formula & system & method & result \\
\hline
gaseous Zr(iPr)Cl3 & name: trichloro(isopropyl)zirconium & ωB97X-D3(BJ) & Zr–C interatomic distance (central atom to ligand) 2.162 angstrom; Zr–Cl interatomic distance (central atom to ligand) 2.333 angstrom; carbon–zirconium–chlorine angle 105 °; narrowest Cl–Zr–Cl angle 113 °; ∠(Cl–Zr–Cl)_max 114 ° \\
gaseous Zr(nBu)(NMe2)3 & - & PBE0-D3(BJ) & interatomic distance between the central zirconium atom and the carbon atom of the ligand 2.271 angstrom; interatomic distance between the central zirconium atom and the nitrogen atom of the ligand 2.036 angstrom; central Zr atomic charge from intrinsic atomic orbitals 1.35 e; q(Zr) of the central atom from Bader analysis 2.32 e \\